DFT results

Compound & Symmetry & System & Functional & Result \\
\hline
Zr6CuIn & Pm-3, no. 200 & - & SCAN+rVV10 & density of states within about 0.2 eV of the Fermi level 0.863 states/eV per atom \\
Nb2AuC & R-3m, no. 166 & (10-10) plane strained biaxially by +1% & DFT (PBEsol) & density of states within about 0.2 eV of the Fermi level 0.488 states/eV per atom; mean Fermi velocity 4.854 10⁵ m/s; energy relative to the unstrained cell 3.183 meV/atom; mean in-plane stress, positive in tension 3.561 GPa \\
PtIr & Pmmn, no. 59 & - & hybrid DFT (HSE06) & density of states within about 0.2 eV of the Fermi level 0.765 states/eV per atom; mean Fermi velocity 5.166 10⁵ m/s \\
Sc4ZrN4 & I4/m, no. 87 & - & WC+SOC & density of states within about 0.2 eV of the Fermi level 0.322 states/eV per atom \\
Nb5Ni & Cmmm, no. 65 & at 5 GPa & r2SCAN+rVV10 & density of states within about 0.2 eV of the Fermi level 0.905 states/eV per atom \\
ZrCuSn & P63mc, no. 186 & - & DFT-LDA & density of states within about 0.2 eV of the Fermi level 0.402 states/eV per atom \\
HfZrCu & P4/nmm, no. 129 & - & revTPSS & density of states within about 0.2 eV of the Fermi level 0.605 states/eV per atom \\
IrCu2Al3 & P-3m1, no. 164 & - & BLYP & density of states within about 0.2 eV of the Fermi level 0.280 states/eV per atom \\
TaNb2MoP4 & P3m1, no. 156 & in the unit cell of TaW2MoP4 & optB86b-vdW & density of states within about 0.2 eV of the Fermi level 0.321 states/eV per atom \\
VMoC2 & R3m, no. 160 & in the unit cell of TiMoC2 & hybrid DFT (HSE06) & density of states within about 0.2 eV of the Fermi level 0.407 states/eV per atom; mean Fermi velocity 4.358 10⁵ m/s \\
GeSi6C & R3m, no. 160 & at 10 GPa & DFT-LDA & density of states within about 0.2 eV of the Fermi level 0.089 states/eV per atom \\
HfTi2NbN4 & Pmm2, no. 25 & - & hybrid DFT (HSE06) & density of states within about 0.2 eV of the Fermi level 0.390 states/eV per atom \\
EuAg2Si2 & I4/mmm, no. 139 & - & DFT (PBEsol) & density of states within about 0.2 eV of the Fermi level 1.325 states/eV per atom; spin polarisation near the Fermi level 79.28 %; largest spin moment on one atom 6.688 μB \\
Ca2RhCuGa & Imm2 & - & OFR2 & density of states within about 0.2 eV of the Fermi level 0.490 states/eV per atom \\
Sn3Te4 & R-3m, no. 166 & - & r2SCAN+rVV10 & density of states within about 0.2 eV of the Fermi level 0.504 states/eV per atom \\
HgRh2NiC & P4/mmm, no. 123 & - & WC & density of states within about 0.2 eV of the Fermi level 0.308 states/eV per atom \\